crystal; system; method; remark; binding energy Eb of the aluminum 2p3/2 level with respect to the vacuum level of the surface without adsorbates (calibrated to one measured line) [eV]
bare amorphous Al2O3; "surface Al atom (bonded to 4 O, and to N of the adsorbate; 1.2 Å below the adsorbate-free surface's top heavy atom) beside intact adsorbed pyridine, coverage 0.90 per nm²"; HSE06 ΔSCF on r2SCAN+rVV10 geometries; "one small patch, and a learned potential made the glass; its calibration, in a metal, may not carry over; a bond of the surface opens"; 80.34